Calculated properties

With optPBE-vdW, we obtain for rhombohedral Si₅CSn₄ [No. 160] (+1% biaxial strain in the (11-20) plane) a density of states N(E) averaged over approximately EF ± 0.2 eV of 0.081 states/eV per atom.

Calculations on Hf3VCo4 [P4/mmm] (-1% biaxial strain in the (001) plane) with DFT (PBEsol) yield a density of states N(E) averaged over approximately EF ± 0.2 eV of 1.208 states/eV per atom, a spin polarization near the Fermi level of 3.65 %, a largest atomic spin magnetic moment of 0.886 Bohr magnetons, an E_strained − E_unstrained of 1.330 meV per atom and a half-trace of the in-plane stress tensor (compression negative) of -0.183 GPa.

With SG4, we obtain for monoclinic AlRh [No. 12] a density of states N(E) averaged over approximately EF ± 0.2 eV of 0.529 states/eV per atom.

Calculations on rhombohedral Pb₂Si₇C [No. 160] with DFT (r2SCAN) yield a density of states N(E) averaged over approximately EF ± 0.2 eV of 0.136 states/eV per atom.

With revTPSS, we obtain for tetragonal NbMo₇ [No. 123] (at 20 GPa) a density of states N(E) averaged over approximately EF ± 0.2 eV of 0.514 states/eV per atom.

Calculations on CoPtPd2Si5 [P3m1] (-1.5% uniaxial strain along [0001]) with HSEsol+SOC yield a density of states N(E) averaged over approximately EF ± 0.2 eV of 0.289 states/eV per atom, an E_strained − E_unstrained of 1.497 meV per atom and a uniaxial stress σ (positive in tension) of -2.162 GPa.

Calculations on hexagonal WN (tungsten mononitride) [No. 194] with DFT (PBEsol) yield a density of states N(E) averaged over approximately EF ± 0.2 eV of 0.503 states/eV per atom.

With HSE12s, we obtain for tetragonal V₂MoNi [No. 123] (at 6 GPa) a density of states N(E) averaged over approximately EF ± 0.2 eV of 0.853 states/eV per atom and a mean Fermi speed of 3.257 10⁵ m/s.

Calculations on tetragonal Rh₄AuCd₃ [No. 123] with vdW-DF-cx yield a density of states N(E) averaged over approximately EF ± 0.2 eV of 1.311 states/eV per atom.

With vdW-DF3-opt1, we obtain for rhombohedral Pd₂S₃ [No. 166] a density of states N(E) averaged over approximately EF ± 0.2 eV of 0.552 states/eV per atom.

Calculations on orthorhombic CuPt₂AgAl₄ [No. 47] with DFT-LDA yield a density of states N(E) averaged over approximately EF ± 0.2 eV of 0.266 states/eV per atom.

Calculations on cubic Tl₂WBr₆ [No. 225] (-3% biaxial strain in the (111) plane) with DFT-LDA yield a density of states N(E) averaged over approximately EF ± 0.2 eV of 1.008 states/eV per atom.